First-principles data

HI adsorbed on Ir(111) precovered with 1.9 (MeCp) per nm², 1.61 nm² cell
functional: rev-vdW-DF2
q$_{Bader}$(ads): 0.14 e
adsorption-induced work function change: -0.20 eV
highest harmonic vibrational frequency of the adsorbate: 1879 cm^-1

WO$_2$Cl$_2$* on Si-terminated tetragonal WSi$_2$(112) with O* preadsorbed at 12.9 nm⁻², surface cell area 1.24 nm²
functional: rev-vdW-DF2
remark: the surface itself rearranges; an adsorbed state may be short-lived; it may split as it lands; may include a further rebuilding of the surface
q$_{Bader}$(ads): -0.23 e
adsorption-induced work function change: -0.60 eV
highest harmonic vibrational frequency of the adsorbate: 1008 cm^-1

SiH$_3$N(CH$_3$)$_2$ adsorbed on Si-terminated TaSi$_2$(10$\bar{1}$2) precovered with 6.5 I per nm², surface cell area 1.53 nm²
functional: rev-vdW-DF2
remark: the surface itself rearranges; an adsorbed state may be short-lived; it may split as it lands; the search may have missed a lower arrangement of the layer
q$_{Bader}$(ads): 0.00 e
adsorption-induced work function change: -0.13 eV
highest harmonic vibrational frequency of the adsorbate: 3002 cm^-1

SiH2(NHtBu)2 adsorbed on 4H-SiC(0001), with one H on each top Si atom, non-dissociative adsorption, θ = 0.64 nm⁻²
functional: r²SCAN+rVV10
total Bader charge summed over the adsorbate atoms, net of nuclear charge: -0.01 e
vacuum-level change caused by the adsorbate: -0.07 eV

Ni(NO) adsorbed on the Al-terminated Ni$_2$Al$_3$(10$\bar{1}$1) surface
functional: rev-vdW-DF2
remark: a ligand is bound by another atom than usual; some starts fell apart, so it may be short-lived
q$_{Bader}$(ads): -3.63 e
adsorption-induced work function shift Δφ for a surface area of 1.21 nm² per adsorbate: 0.40 eV
highest harmonic vibrational frequency of the adsorbate: 616 cm^-1

W(NtBu)2(NMe2)2 adsorbed on Ge(100)-(2×1), with one H on each dimer atom, non-dissociative adsorption, θ = 0.39 nm⁻²
functional: r²SCAN+rVV10
total Bader charge summed over the adsorbate atoms, net of nuclear charge: -0.03 e
vacuum-level change caused by the adsorbate: -0.06 eV

hexafluoroacetylacetone (enol) adsorbed on fluorinated anatase TiO2(101), with 5.2 terminal F and 5.2 bridging F per nm², coverage 0.86 per nm², intact
functional: r²SCAN+rVV10
total Bader charge summed over the adsorbate atoms, net of nuclear charge: 0.01 e
vacuum-level change caused by the adsorbate: -0.03 eV

SiH$_3$/Ru(0001) precovered with hfac at a density of 1.3 nm⁻², 1.59 nm² cell, hfac: hexafluoroacetylacetonate
functional: rev-vdW-DF2
q$_{Bader}$(ads): 0.27 e
adsorption-induced work function change: -0.11 eV
highest harmonic vibrational frequency of the adsorbate: 2143 cm^-1

CH3 adsorbed on Ru/Si-terminated CsCl-type RuSi(110) precovered with 12.3 F per nm², 0.97 nm² cell
functional: rev-vdW-DF2
remark: the surface itself rearranges; the layer rearranges into a lower form than its reference; an adsorbed state may be short-lived; the layer has a lower arrangement that the search missed; may include a further rebuilding of the surface
q$_{Bader}$(ads): -0.04 e
adsorption-induced work function change: -0.27 eV
highest harmonic vibrational frequency of the adsorbate: 3115 cm^-1

CH$_3$CH(CH$_2$)NCHCNC(CH$_3$)CH$_3$ on the mixed cobalt/silicon-terminated CoSi$_2$ (110) surface
functional: rev-vdW-DF2
q$_{Bader}$(ads): -1.92 e
adsorption-induced work function shift Δφ for a surface area of 1.62 nm² per adsorbate: -1.17 eV
highest harmonic vibrational frequency of the adsorbate: 3045 cm^-1

Al(CH$_3$)(ads) on Rh(100)
functional: rev-vdW-DF2
q$_{Bader}$(ads): 1.25 e
adsorption-induced work function shift Δφ for a surface area of 1.16 nm² per adsorbate: -0.15 eV
highest harmonic vibrational frequency of the adsorbate: 3024 cm^-1

SiMe3(NHSiMe3) adsorbed on bare bixbyite Y2O3(111), non-dissociative adsorption, θ = 0.52 nm⁻²
functional: r²SCAN+rVV10
total Bader charge summed over the adsorbate atoms, net of nuclear charge: -0.07 e
vacuum-level change caused by the adsorbate: -0.47 eV